First-principles data

In4Se3S (R3m), neutral In-on-Se antisite (site 1 of 3), 32-atom cell, from the pure elements; DFT-LDA (remark: doubtful: it includes the strain energy of another functional's geometry); defect formation enthalpy ΔH_f: 2.52 eV
Y2FeZnC (P4/mmm), Co substituting for Fe, 1 in 6; DFT (PBEsol); DOS within ~0.4 eV of E_F: 0.475 states/eV per atom
CoMnB2 (Pmc2_1, no. 26), neutral vacant Mn site (Va_Mn), 32 atoms per supercell; r2SCAN+rVV10; DOS within ~0.4 eV of E_F: 0.491 states/eV per atom; degree of spin polarisation around E_F: -34.69 %; net spin magnetic moment per cell: 15.66 μ_B; highest spin moment of any atom: 2.386 μ_B
(110)-oriented AuURbSe3 surface (Cmcm, no. 63), slab thickness = 11.9 Å; PET-OMat-S (machine-learned potential); E_surf: 0.38 J/m^2
Ga2Co3Mn (Cmmm, no. 65), neutral vacant Co site (Va_Co) (14-fold site), 24-atom cell, chemical potentials of the pure elements; HSE06 hybrid DFT (remark: doubtful: it includes the strain energy of another functional's geometry); defect formation enthalpy ΔH_f: 0.34 eV
(110)-oriented Al2CuPt3 surface (P4/mmm, no. 123), slab thickness = 4.0 Å; r2SCAN meta-GGA (remark: doubtful); DOS within ~0.2 eV of E_F: 0.304 states/eV per atom
Ru6TaHf5 (Immm, no. 71), neutral Ta antisite on the Hf site (Ta_Hf) (site 1 of 3), 24 atoms per supercell; SCAN+rVV10; DOS within ~0.4 eV of E_F: 0.620 states/eV per atom
Sn5GaAu4Pt2 (P1, no. 1), two widely spaced dopants; HSE06 hybrid DFT; DOS within ~0.4 eV of E_F: 0.306 states/eV per atom
GaBP2 (P-4m2, no. 115), neutral interstitial H (H_i), 32-atom cell, chemical potentials of the pure elements; HSE06 hybrid DFT (remark: doubtful: it includes the strain energy of another functional's geometry); defect formation enthalpy ΔH_f: 1.40 eV
Ga2Te5 (digallium pentatelluride) (Cmc2_1, no. 36); rVV10 (remark: doubtful); harmonic mean of the directional hole effective masses: 0.484 m_e
(100)-oriented MgBa5 surface (C2/m, no. 12), slab thickness = 13.6 Å; PET-OMat-S (machine-learned potential); E_surf: 0.19 J/m^2
PtSn2TaSe8 (Pm, no. 6), isolated sheet, 2-layer; SOGGA; DOS within ~0.2 eV of E_F: 0.235 states/eV per atom
(010)-oriented Cd2MgSSe2 surface (Imm2, no. 44), slab thickness = 12.6 Å; HSE06 hybrid DFT; electron affinity: 4.02 eV
(010)-oriented Ir5Mn surface (Cmmm, no. 65), slab thickness = 17.0 Å; PBEsol+DMFT; largest paramagnetic-state d-shell local moment at long times: 1.829 μ_B; largest unscreened (instantaneous) d-shell local moment: 2.637 μ_B; mass enhancement m*/m: 2.059
CsPO2H2 (Pnma, no. 62); WC (remark: doubtful: it includes the strain energy of another functional's geometry); ΔH_f: -1.35 eV atom⁻¹
Ba2H3Br (P-3m1, no. 164), substitutional O on the H site (O_H) (12-fold site), 16.7% O substitution; HSE06 hybrid DFT (remark: doubtful: the moment doesn't fit the electron count, so bands are partly filled on this k-mesh); theoretical largest energy gap near the Fermi level: 3.017 eV; theoretical HOMO-LUMO gap: 0.000 eV; net spin magnetic moment per cell: 0.875 μ_B; highest spin moment of any atom: 0.566 μ_B